Calculated properties

DD-r2SCAN run on C (carbon) in Fd3̄m, pair made of a substitutional S impurity and interstitial H (S_C–Hᵢ), in its lowest form at each charge finished: relaxation volume at charge -1, Fermi level at the top of the valence band = 11.4 Å³, relaxation volume of the defect with charge -1, electron chemical potential at the CBM = 10.5 Å³, minimum dE_f/dε over defect orientations for biaxial tensile strain in the (001) plane, q = -1, EF at the VBM = -733 meV/%, upper bound over defect orientations of the formation energy change per unit tensile biaxial strain in the (001) plane, charge -1, Fermi level at VBM = -528 meV/%, dE_f/dε for uniaxial stress ∥ [110] (ε > 0 in tension, q = -1, EF = E_VBM, min. over orientations) = -611 meV/%, max. dE_f/dε over orientations (uniaxial stress ∥ [110], tensile ε > 0, q = -1, EF = E_VBM) = -114 meV/%
HSE06 run on zinc-blende InP in F-43m, interstitial Ar, in the lowest form on its migration path (remark: a rival form or path lies close; the same calculation in r2SCAN missed its lab check) finished: relaxation volume in charge state 0 = 25.0 Å³
DD-r2SCAN run on c-boron arsenide, Mn substitutional on B (Mn_B), in its lowest form at each charge (remark: not checked against measurements) finished: relaxation volume at charge -1, Fermi level at the top of the valence band = 17.8 Å³, relaxation volume of the defect with charge -1, electron chemical potential at the CBM = 18.9 Å³, dE_f/dε_∥ ((001) biaxial strain, tension positive, charge state -1, EF = E_VBM) = -248 meV/%, first derivative of the defect formation energy with respect to tensile strain, [110] uniaxial stress, q = -1, Fermi level pinned at the top of the valence band = -122 meV/%
DD-r2SCAN run on sapphire (alumina), pair made of a Hf substitutional on Al and a La substitutional on Al (Hf_Al–La_Al), in its lowest form at each charge (remark: not checked against measurements) finished: relaxation volume at charge -1, Fermi level at the top of the valence band = 33.4 Å³, relaxation volume of the defect with charge -1, electron chemical potential at the CBM = 25.3 Å³